Simulation summary

Crystal	Theory	Formation energy relative to the atom in crystalline Si [eV]
Si migration along the Si⁰–Si²⁺–O path at the Si(001)/SiO2 interface (model A, entry 22, Si–Si = 2.38 Å, ∠Si–O–Si = 139°)	PET-MAD (a learned potential)	3.67